First-principles data

AuGa5Te8 (P-42m), substitutional Bi on the Te site (BiTe) (next to 1 Au and 2 Ga), with 6.25% bismuth by PBEsol+D3(BJ) => calculated gap between filled and empty levels 0.000 eV
Bi2S3 (P-1), neutral S vacancy (2-fold site), 30-atom cell by HSE06 => calculated gap between filled and empty levels 0.686 eV
CuInW2O8 (P2), neutral native W interstitial (W_{i}), 24-atom supercell by WC => calculated gap between filled and empty levels 0.000 eV
In3AlAs2Sb2 (R3m), substitutional Mg on the In site (MgIn) (next to 4 Sb), with 8.33% magnesium by HSE06 => calculated gap between filled and empty levels 0.000 eV
Cu2CdSnTe4 (I-42m) by HSE06 => calculated gap between filled and empty levels 0.749 eV
stannite Cu2HgSiTe4 (I-42m), substitutional Pt on the Cu site (PtCu), 1/8 substitution by optB88-vdW => calculated gap between filled and empty levels 0.000 eV
NaLa2C3O9F (P-6m2), N substituting for O (3-fold site), 1 in 27 by r2SCAN+rVV10 => calculated gap between filled and empty levels 2.124 eV
stannite Cu2CdGeTe4, substitutional Zn on the Cu site (ZnCu), 1/8 substitution by HSE06 => calculated gap between filled and empty levels 0.000 eV